| Crystal | Symmetry | Case | Functional | Remark | Result |
|---|---|---|---|---|---|
| CHCHO adsorbed on W(110) | - | - | rev-vdW-DF2 | - | minimum adsorbate–surface C–W distance 2.14 Å; minimum adsorbate–surface O–W distance 2.04 Å; longest C–H bond in the adsorbed species 1.11 Å; intramolecular C–C bond length of the adsorbed species 1.46 Å; r(C–O) within the adsorbate 1.43 Å |
| V_O near the interface of SiO$_2$ on Si$_{0.75}$Ge$_{0.25}$(001), Si$_{0.75}$Ge$_{0.25}$ lattice-matched in plane to Si | - | 0.1 Å into the amorphous SiO2 from interface 1, total charge 0, reaction: Si-Si + HF → Si-F + H-Si | HISS + transition-state theory with a kT/h prefactor | one path at one site in one model; not checked against measurements | log₁₀ of the forward reaction rate (s⁻¹) including zero-point energy at 125 °C -8.3; log₁₀ of the forward reaction rate (s⁻¹) including zero-point energy at 400 °C 0.6; log10 of the reverse-reaction rate per second with zero-point vibrational energy correction, 125 °C -27.8; log10 of the reverse-reaction rate per second with zero-point vibrational energy correction, 400 °C -10.9 |
| CH$_2$-bridged OSG (SiCOH) with CH$_2$ at 25% of the bridging sites (modeled as Si$_{32}$C$_{16}$O$_{48}$H$_{32}$) | - | reaction Si-O + HBr → Si-Br + H-O of one molecule with one Si-O bond, mean from a sample of 3 typical bonds | r2SCAN+rVV10 | this method missed its lab check on reaction energies; the glass is a bond-switching model; at some sites the attacked bond doesn't fully break | ΔE$_r$ with respect to the isolated gas molecule and the empty glass host (exothermic if < 0) 1.07 eV |
| the reaction Al(CH3CH(CH2)CH3)(Cp)* → Al(CH3CH(CH2)CH3)* + (Cp)* on Al-terminated γ-TiAl(110) | - | - | r2SCAN+rVV10//rev-vdW-DF2 | the same calculation in rev-vdW-DF2 missed its lab check; no saddle, as the path falls straight to the products; the slab's lower magnetic state isn't used | E$_{max}$(proposed path) − E(adsorbed reactant) 0.10 eV |
| monoclinic HfO$_2$ | P2$_1$/c | complex formed by a nitrogen interstitial defect and a nitrogen interstitial defect, in the q = 0 charge state | r²SCAN | such values missed their lab check | initial-state O 1s core-level binding energy shift relative to the pristine crystal for an atom 2.8 Å from the defect center (higher value of 2 inequivalent site types at that distance) 0.00 eV; O 1s initial-state CLS (binding-energy scale, perfect-crystal reference) of one atom at a distance of 3.0 Å from the defect centre -0.02 eV; O 1s initial-state CLS (binding-energy scale, perfect-crystal reference) of one atom at a distance of 3.2 Å from the defect centre 0.07 eV; O 1s initial-state CLS (binding-energy scale, perfect-crystal reference) of one atom at a distance of 4.4 Å from the defect centre 0.18 eV; O 1s initial-state CLS (binding-energy scale, perfect-crystal reference) of one atom at a distance of 4.6 Å from the defect centre 0.14 eV |
| InGaZnO$_4$ (amorphous, low density, 4.75 g/cm³) | - | O atom (bonded to 2 In and 1 Ga at 1.84 to 2.14 Å), undefected host, quenched structure no. 1 | r²SCAN | such values missed their lab check; a learned potential made the glass | nuclear quadrupole coupling constant C_Q of ¹⁷O 4.44 MHz; quadrupolar asymmetry parameter η$_Q$ 0.29 |
| [In(C$_2$HO$_4$)(H$_2$O)$_6$]²⁺ dissolved in water | - | pentagonal bipyramidal, singlet, ligand bound by 1 carboxyl O, protonated at carboxyl O; ligand, in any protonation state: oxalate | ωB97M-V/SMD//B3LYP-D4 with 12 explicit outer waters | - | total charge on the outer waters from IAO population analysis 0.83 e |
| β-Ga$_2$O$_3$ (C2/m) with substitutional Mo_Ga at a concentration of 3.2×10²¹ cm⁻³ (8.33% of Ga sites) | - | periodically repeated neutral dopants, site with 6 O neighbors, r2SCAN lattice constants of the pristine host, no SOC | LAK on r2SCAN geometries | not checked against measurements | calculated mean energy of the second-lowest majority-spin impurity band in the gap (above the valence band edge) 2.65 eV; calculated bottom of the second-lowest majority-spin impurity band in the gap (above the valence band edge) 2.53 eV; calculated top of the second-lowest majority-spin impurity band in the gap (above the valence band edge) 2.74 eV; filling of the second-lowest majority-spin impurity band in the gap 100 %; share on Mo of the second-lowest majority-spin impurity band in the gap 79 %; weight of the second-lowest majority-spin in-gap impurity band on the atoms neighboring Mo 15 % |
| Si$_2$CN$_4$ | Aea2 | germanium incorporated on the carbon sublattice | HSE | - | zero-phonon line energy E$_{ZPL}$ for capture of an electron by the defect with charge 0 2.92 eV; reorganisation energy λ for electron capture by a centre of charge 0 1.81 eV; average vibrational quantum for electron capture by a centre of charge 0 62 meV; Huang–Rhys factor (lower bound) for electron capture in the 0 charge state 29.0; classical ΔE$_b$ for nonradiative electron capture at charge 0 0.17 eV; free-to-bound emission peak (radiative electron capture, initial q = 0) 1.11 eV |
| reaction Me-amd* → CH3NC(CH3)NCH2* + H* on Al/Co-terminated CoAl(110) | - | Me-amd: N,N'-dimethylacetamidinate | rev-vdW-DF2 | this method missed its lab check; the program warned about an electronic state | activation energy from the adsorbed reactant 0.37 eV |
| [Ti(C$_6$H$_8$N$_3$O$_2$)(OH)$_3$] in water | - | distorted octahedral, singlet, ligand bound by 1 amine N, 1 carboxyl O and 1 ring N, protonated at ring N; ligand, in any protonation state: L-histidinate | ωB97M-V/SMD//B3LYP-D4 with no outer waters | - | ligand carboxyl O–Ti Wiberg bond order 0.43; Ti–N(amino) WBI 0.35; WBI between Ti and the donor N atom in the ligand ring 0.31; WBI_min(Ti–OH) 0.91; maximum titanium–hydroxide bond order (Wiberg) 0.97 |
| perovskite SrHfO3 with 1 Sc for Hf and 1 F for O in 8 formula units | - | lowest arrangement found, stress-free, space group P1 | r2SCAN+rVV10 | not checked against measurements | effective number of nearest neighbors around Hf 6; maximum Hf displacement from the ideal position 0.12 Å; average bond length at the Sc sites 2.083 Å; shortest Sc–X bond (X = any bonded atom) 2.021 Å; effective number of nearest neighbors around Sc 5.9; maximum Sc displacement from the ideal position 0.09 Å |
| one N atom replacing one O atom in amorphous In-Ga oxide (In:Ga atomic ratio 1:1) | - | 3-fold O site, pre-defect distances 1.84/1.85 Å to Ga and 2.18 Å to In | HSE | a learned potential made the glass; not checked against measurements, and a related check on crystals missed; a single hole may be bound too weakly; one site in one model | donor level (+/0) below E$_c$ 1.55 eV; acceptor level (0/-) below E$_c$ 1.06 eV; donor level (+/0) above E$_v$ 1.00 eV; acceptor level (0/-) above E$_v$ 1.50 eV |
| silanol-terminated SiO$_2$ (α-cristobalite, (101) face) with 4.9 single ≡Si–OH sites per nm² | - | surface Si atom (bonded to 3 O, and to C of the adsorbate; 1.7 Å below the adsorbate-free surface's top heavy atom) beside reacted C2F4 (turned into C2HF4O (with OH from the slab, on Si)), adsorbed at an areal density of 0.61/nm² | r2SCAN on r2SCAN+rVV10 geometries | other products may be lower | Bader charge on Si in the ground state 3.13 e; atoms-in-molecules (AIM) charge on Si with the core vacancy present and its charge counted 3.03 e |
| monoclinic ZrO$_2$ | P2$_1$/c | silicon incorporated on the zirconium sublattice, total magnetic moment 0 μB for q = 0 and 1 μB for q = -1, metastable configuration at q = 0 | HISS | such values missed their lab check | E$_{rel}$ (q = 0, from the q = -1 geometry) 2.11 eV; Huang–Rhys factor on the q = 0 potential energy surface, starting from the q = -1 structure 43; energy of the effective phonon mode at charge 0, 1D configuration coordinate for the 0/-1 transition 46 meV; energy of the effective phonon mode at charge -1, 1D configuration coordinate for the 0/-1 transition 27 meV |
| rock salt AlN with Zn on 12.5% of the cation sites and compensating vacancies on 4.17% of the N sites | - | stress-free, one quasi-random Al42Zn6N46 cell | DFT-LDA | not checked against measurements | a-axis lattice parameter 4.050 Å |
| substitutional Ta on the Ga site at the 180° domain wall lying in the (21$\bar{3}$0) plane of wurtzite GaN | - | IDB* structure, kink-kink separation 2.5 cells, kink-mediated wall motion using the existing kinks, defect charge state q = +2, areal density 1/(87 Å²) on the wall | PBEsol on r2SCAN+rVV10 geometries | not checked against measurements; uncorrected for its images' field, which can attract the wall | binding energy between defect and domain wall, E$_b$ > 0 for attraction 0.199 eV; absolute energy difference between the two domains 0.000 eV |
| NaCl-type MgO with 4 Sr substituted for Mg per 16 formula units | - | stress-free P1 structure, one SQS configuration, axes of the pseudocubic cell with a ≤ b ≤ c | r2SCAN+rVV10 | not checked against measurements; the cell is polar, so this may be a frozen ferroelectric's response; includes local shifts around the defects | P$_{ion}$ (formal charges) 8.3 μC cm⁻² |
| a-GaZnO (Ga:Zn = 5:1) | - | O vacancy holding one H (charge 0; as H on metal; the missing O was bonded to 2 Ga and 1 Zn; nearest metals Ga at 1.8 Å, Ga at 2.0 Å, Zn at 2.4 Å, Ga at 3.1 Å and Ga at 3.1 Å) | r²SCAN | not checked against measurements; a learned potential made the glass; this form is never the stable one in HSE06 | rms width of the whole ESR spectrum from In, Ga and H hyperfine coupling 43.8 mT; standard deviation σ of the entire In, Ga and H hyperfine pattern in ESR after removing the nucleus with the largest contribution 21.1 mT; spin PR (fraction of the ~170-atom supercell) 0.046 |
| one N atom replacing one O atom in amorphous In-Ga oxide (In:Ga atomic ratio 1:2) | - | parent site O, CN = 3: Ga 1.83 Å, In 2.06 Å, In 2.15 Å, Fermi level: CBM, references: ½N$_2$, ½O$_2$ | r²SCAN | a learned potential made the glass; not checked against measurements, and a related check on crystals missed; one site in one model | E$_f$ (q = +1) 4.68 eV; E$_f$ (q = -1) 3.23 eV |
| CaNi$_2$Si | P6$_3$/mmc | Fuchs–Sondheimer p = 0, no grain-boundary scattering, averaged over orientations | r2SCAN + a Boltzmann size-effect model | not checked against measurements; its bulk resistivity comes from a calculation that missed its lab check | line resistivity at 295 K (5 nm CD, aspect ratio 1) 59.9 micro-ohm cm; line resistivity at 295 K (10 nm CD, aspect ratio 1) 38.9 micro-ohm cm; line resistivity at 295 K (20 nm CD, aspect ratio 1) 28.4 micro-ohm cm; line resistivity at 295 K (50 nm CD, aspect ratio 1) 22.4 micro-ohm cm |
| the reaction MoCl5(g) + 13/4 SiH3Cl(g) → MoSi2(s) + 5/4 SiCl4(g) + 13/4 H2(g) + 13/4 HCl(g) | - | - | optB88-vdW//rev-vdW-DF2 | this method missed its lab check, putting depositions too far uphill | ΔE$_{elec}$ of reaction -1.87 eV; reaction free energy ΔG(T = 200 °C, p$_i$ = 1 bar for each gas) -3.56 eV; reaction free energy ΔG(T = 300 °C, p$_i$ = 1 bar for each gas) -3.88 eV; reaction free energy ΔG(T = 400 °C, p$_i$ = 1 bar for each gas) -4.21 eV |
| third intermediate in the aqueous cleavage of the Si-N bond of Si(NH2)F2-N(SiH3)2 (a cluster model of silicon nitride) by water (helped by H3PO4) | - | 3 further explicit waters, etchant at 1 mol/L, associative path; at this point: adduct | ωB97M-V/SMD//B3LYP-D4 | - | Wiberg bond order (WBO) of the silicon–nitrogen bond to the leaving group 0.62; charge of the central Si in Knizia's intrinsic atomic orbital scheme 1.85 e; intrinsic atomic orbital (IAO) charge of the departing nitrogen -1.33 e |
| gas-phase dissociative electron attachment e⁻ + OtBu → tBu⁻ + O | - | parent molecule: tert-butoxyl radical | r2SCAN-D4//ωB97X-D3(BJ) | not checked against measurements | E$_{th}$ (thermochemical, 0 K) 4.13 eV |
| reaction Ir(Me-amd)(CO)2* → Ir(CH3NC(CH3)NCH2)(CO)2* + H* on Al/Ir-terminated IrAl(110) | - | Me-amd: N,N'-dimethylacetamidinate | optB88-vdW//rev-vdW-DF2 | this method puts whole depositions too far uphill | reaction energy with each species adsorbed separately 0.03 eV |
| the gas-phase dissociation Te(OH)2 → Te(OH) + OH | - | - | r2SCAN-D4//ωB97X-D3(BJ) | not checked against measurements | bond dissociation energy D_0 2.78 eV |
| glassy HfAl$_2$O$_5$ | - | reaction Al-O + HF → Al-F + H-O of one molecule with one Al-O bond, at one 1.88 Å bond picked for a low product, with the attacked Al bonded to 6 O, and the leaving O to 3 Al at angles of 89° and 120° to the bond, before the molecule comes | r2SCAN+rVV10 | a learned potential made the glass | q$_{Bader}$(attacked Al) 2.51 e; q$_{Bader}$(leaving O) -1.67 e |
| *BHF$_2$ → *BF$_2$ + *H over Mo(110) | - | - | rev-vdW-DF2 | - | breaking B-H bond distance at the TS 1.79 Å; rigid-slab imaginary frequency at the first-order saddle point, given as a positive number 377 cm-1; transition-state net Bader charge of the adsorbate -0.81 e; ZPE(TS) − ZPE(reactant state) -0.10 eV |
| the gas-phase dissociation Ir(Me-amd)(CO) → Ir(Me-amd) + CO | - | Me-amd: N,N'-dimethylacetamidinato | r2SCAN-D4//ωB97X-D3(BJ) | not checked against measurements | bond dissociation energy D_0 3.61 eV |
| gaseous FeBr2(CO)2 | - | name: dibromodicarbonyliron | B2GP-PLYP-D3(BJ)//ωB97X-D3(BJ) | - | triplet–quintet electronic energy gap, E(triplet) − E(quintet) 0.48 eV |
| the gas-phase ligand exchange Ru(Me-amd)2(CO)2 + Al(CH3)3 → Ru(Me-amd)(CH3)(CO)2 + Al(Me-amd)(CH3)2 | - | Me-amd: N,N'-dimethylacetamidinate | r2SCAN-D4//ωB97X-D3(BJ) | not checked against measurements | enthalpy change at 298 K from the separated reactants to the singlet activated complex of step 2 of 2 -78.1 kJ/mol |
| Si | - | tantalum interstitial defect, charge +2, spin 3/2, about Td symmetry, nucleus: Si with 4 Si at 2.34 to 2.44 Å and 1 Ta at 2.49 Å, 2.49 Å from the atom with the most spin, mean of 4 alike | HSE | sensitive to the k-mesh | spin density integrated over the atom's Voronoi cell 0.073 electrons; PAW-sphere s spin population of the atom -0.004 electrons; local p-channel spin population (PAW-sphere projection) -0.007 electrons; d contribution to the site's PAW-sphere spin magnetisation 0.019 electrons |